Simulation summary

Within r2SCAN on r2SCAN+rVV10 geometries, reacted F2 (split into 2 × F (on Zr)) on bare monoclinic ZrO2(-111) (coverage 0.75 per nm²) (remark: other products may be lower) is found to have a vacuum level (VL) shift due to the adsorbate, referenced to the adsorbate-free surface of 0.03 eV.

Within r2SCAN on r2SCAN+rVV10 geometries, intact adsorbed NMe3 on amorphous Al2O3 with 7.2 OH per nm² (coverage 0.90 per nm²) (remark: one small patch, and a learned potential made the glass; the surface is metastable, as it has a lower form) is found to have a vacuum level (VL) shift due to the adsorbate, referenced to the adsorbate-free surface of -0.55 eV.

Within r2SCAN on r2SCAN+rVV10 geometries, the adsorbed product of the step N-H* + SiPh(OMe)3 → N-SiPh(OMe)2* + MeOH on NH$_2$/NH-terminated β-Si$_3$N$_4$(0001) with 6.0 NH$_2$ nm⁻² and 6.0 NH nm⁻² (coverage 0.67 per nm²) (remark: the product may have lower forms) is found to have a vacuum level (VL) shift due to the adsorbate, referenced to the adsorbate-free surface of 0.16 eV.

Within r2SCAN on r2SCAN+rVV10 geometries, reacted acetic acid (inserted into a surface Ge-Si bond) on Si$_{0.5}$Ge$_{0.5}$(100) with all dimers as OH–Si–Ge–H, alternating in orientation along the row (coverage 0.82 per nm²) (remark: one random arrangement of the alloy; other products may be lower) is found to have a vacuum level (VL) shift due to the adsorbate, referenced to the adsorbate-free surface of -0.16 eV.

Reacted atomic O (turned into CH3O (with CH3 from the slab, on Si)) on amorphous SiO$_2$ with 4.1 Si-CH$_3$ groups/nm² (coverage 0.69 per nm²) was studied in r2SCAN on r2SCAN+rVV10 geometries (remark: one small patch, and a learned potential made the glass; other products may be lower), where its vacuum level (VL) shift due to the adsorbate, referenced to the adsorbate-free surface equals 0.16 eV.

Reacted 1,3-dimethylimidazol-2-ylidene (turned into C5H9N2 (with H from the slab, with no bond to the surface)) on 4H-SiC(0001), with one OH on each top Si atom (coverage 1.02 per nm²) was studied in r2SCAN on r2SCAN+rVV10 geometries (remark: an idealized termination; other products may be lower), where its vacuum level (VL) shift due to the adsorbate, referenced to the adsorbate-free surface equals -2.16 eV.

The adsorbed product of the step MoO2Cl2 → MoO2Cl* + Cl* on adsorbate-free wurtzite-type ZnO(10$\bar{1}$0) (coverage 0.75 per nm²) was studied in r2SCAN on r2SCAN+rVV10 geometries (remark: the product may have lower forms), where its vacuum level (VL) shift due to the adsorbate, referenced to the adsorbate-free surface equals 0.49 eV.

Within r2SCAN on r2SCAN+rVV10 geometries, reacted SiHCl3 (split into Cl2HSi (on Ge) and Cl (on Ge)) on adsorbate-free Ge(100) with buckled Ge-Ge dimers in a p(2×2) arrangement (coverage 0.78 per nm²) (remark: other products may be lower) is found to have a vacuum level (VL) shift due to the adsorbate, referenced to the adsorbate-free surface of 0.29 eV.

Within r2SCAN on r2SCAN+rVV10 geometries, intact adsorbed HfF4 on Si(100)-(2×1) slab with one OH at the same end of every dimer in a row and one H at the opposite end (coverage 0.85 per nm²) is found to have a vacuum level (VL) shift due to the adsorbate, referenced to the adsorbate-free surface of 0.89 eV.

The adsorbed product of the step MoO2Cl2 → MoO2Cl* + Cl* on bare β-Ga2O3(010) (coverage 0.73 per nm²) was studied in r2SCAN on r2SCAN+rVV10 geometries (remark: the surface is metastable, as it has a lower form; the product may have lower forms), where its vacuum level (VL) shift due to the adsorbate, referenced to the adsorbate-free surface equals 0.15 eV.

Intact adsorbed SiH2I2 on am-InGaZnO$_4$ with a surface OH concentration of 6.9 per nm² (coverage 0.86 per nm²) was studied in r2SCAN on r2SCAN+rVV10 geometries (remark: one small patch, and a learned potential made the glass; the surface is metastable, as it has a lower form; at best metastable, as a reacted form is lower), where its vacuum level (VL) shift due to the adsorbate, referenced to the adsorbate-free surface equals 0.38 eV.

Within r2SCAN on r2SCAN+rVV10 geometries, intact adsorbed N2H4 on monoclinic HfO$_2$($\bar{1}$11) hydroxylated to 2.3 bridged and 2.3 terminal OH groups/nm² (coverage 0.76 per nm²) is found to have a vacuum level (VL) shift due to the adsorbate, referenced to the adsorbate-free surface of -0.53 eV.